DFT results

orthorhombic Cu₂HgSiS₄ in Pmn2₁
functional: DFT-HSE06
energy of formation: -0.51 eV/atom

orthorhombic Cd₅ZnS₄Te₂ in Pmm2
functional: DFT-PBEsol
energy of formation: -0.52 eV/atom

monoclinic Cu₂Ga₄P₂SeS₃ in C2
functional: DFT-r2SCAN
energy of formation: -0.62 eV/atom

hexagonal Ca₃AuIn₃Ge₂ in P6̄2m
functional: MS2
remark: doubtful: it includes the strain energy of another functional's geometry
energy of formation: -0.61 eV/atom

rhombohedral TaMo₇ in R3̄m
functional: DFT-PBEsol
energy of formation: -0.07 eV/atom

Nb2In5 in P4/mbm
functional: OFR2
remark: doubtful: it includes the strain energy of another functional's geometry
energy of formation: -0.11 eV/atom

rhombohedral CsZn₂BO₃Cl₂ in R32
functional: DFT-r2SCAN
energy of formation: -2.06 eV/atom

monoclinic Cd₄SnGe₃As₈ in C2
functional: DFT-PBEsol
energy of formation: -0.06 eV/atom

hexagonal Ti₄C₃As in P6₃/mmc
functional: DFT (LDA)
remark: doubtful: it includes the strain energy of another functional's geometry
energy of formation: -1.01 eV/atom

orthorhombic Ti₂N₂O in Cmc2₁
functional: DFT (LDA)
remark: doubtful: it includes the strain energy of another functional's geometry
energy of formation: -2.06 eV/atom

monoclinic Hf₂Ta₃Sb₄ in Cm
functional: DFT-PBEsol
energy of formation: -0.26 eV/atom

orthorhombic Co₆Pd₂FeNi in Amm2
functional: DFT-r2SCAN
remark: doubtful: it includes the strain energy of another functional's geometry
energy of formation: 0.04 eV/atom

hexagonal Hf₃Zr₃GaSb₂ in P6̄2m
functional: DFT-r2SCAN
energy of formation: -0.70 eV/atom

tetragonal CsRbH₂Cl₄ in I422
functional: r2SCAN+SOC
remark: doubtful: it includes the strain energy of another functional's geometry
energy of formation: -1.46 eV/atom

Zn4CdS3Se2 in Immm
functional: DFT-PBEsol
energy of formation: -0.48 eV/atom

rhombohedral Ge₆SnSe₈ in R3̄, sheet, 1 layer
functional: DFT (LDA)
remark: doubtful: it includes the strain energy of another functional's geometry
energy of formation: -0.08 eV/atom